formula; system; method; remark; kinetic energy of the reflected Xe [eV]; share of its energy that the reflected Xe keeps [%]; exit angle of the reflected Xe (from the normal) [degrees]; scattering angle of the reflected Xe (from its incident direction) [degrees]
bare Pt(111) surface; one impact of a neutral 4 eV Xe atom, incident at 45° from the normal, on a line that passes 1.08 Å from Pt at the top and 1.87 Å from Pt at the top, slab at 0 K; r2SCAN molecular dynamics; "not checked against measurements; one trajectory, not a mean"; 2.49; 62.2; 52; 83